formula	symmetry	system	theory	remark	defect formation enthalpy ΔHf [eV]
Ti2W	I4/mmm	neutral Ti-on-W antisite, 27-atom cell, Ti-rich	DFT-PBEsol	-	0.0
Na2AcBiSe4 (sodium actinium bismuth selenide)	P2/m, #10	neutral sodium on the bismuth site (Na_Bi), vs. pure elements, 32 atoms/cell	DFT-PBEsol	-	1.3
Mg4IrPtSi2 (magnesium iridium platinum silicide)	P-6m2, #187	neutral vacant platinum site (Vac_Pt), vs. pure elements, 32 atoms/cell	rSCAN	doubtful: it includes the strain energy of another functional's geometry	4.4
MgY2ScC (magnesium yttrium scandium carbide)	P4/mmm, #123	neutral magnesium on the scandium site (Mg_Sc), vs. pure elements, 40 atoms/cell	DFT-HSE06	doubtful: it includes the strain energy of another functional's geometry	1.0